DFT results

According to B3LYP-D4/C-PCM with 12 explicit outer waters, aqueous [Pd(SO4)(H2O)3] (square planar, singlet, ligand bound by 1 sulfuryl O; ligand, in any protonation state: sulfate) has a mean bond length from Pd to the ligand's sulfuryl O of 2.028 Å, a mean bond length from Pd to water of 2.042 Å, a number of hydrogen bonds donated to the outer waters of 5 and a number of hydrogen bonds accepted from the outer waters of 6.